Calculated properties

## a-InGaZnO$_{4}$, Zn atom (bonded to 4 O; 3.50 Å from the defect) at interstitial H (charge -1; as H on metal; nearest metals Zn at 1.7 Å, Zn at 1.7 Å, Ga at 2.2 Å, In at 2.8 Å and In at 3.0 Å)
r2SCAN meta-GGA results
remark: not checked against measurements; a learned potential made the glass; usually not the lowest form at this charge; without the cell's charged background, about 0.2 eV higher per unit of positive charge; with the core hole its sign may differ
Zn 1s binding energy shift in the initial-state approximation, relative to the Zn mean in the pristine film: -0.17 eV
defect-induced initial-state shift in the Zn 1s binding energy of the same atom: -0.07 eV